DFT results

Within a mean-field microkinetic model on optB88-vdW//rev-vdW-DF2 (worse than guessing on published processes), the AB-type thermal ALD process for Ir on Ir(111) (A = Ir(C2H4)2Cp, B = O₃) (doses: 10 Pa for 2 s then 100 Pa for 10 s, with 5 s purges) (remark: this model missed its lab check; the model has no sink for the precursor's carbon, so any that stays limits growth; saturation is unsure, as dense layers rebuild the surface; self-limited growth) is found to have a net Ir GPC at 300 °C of 1.1 atoms/nm².